Computed values

wurtzite InN, under +1.5% shear between [1-100] and [0001] / PBEsol on HSE06 bands+SOC / isotropically averaged hole mobility (T = 300 K): 63.14 cm²/Vs [expt.: unstrained InN (wurtzite, P63mc): hole mobility = 30 cm²/(V s) (300 K)]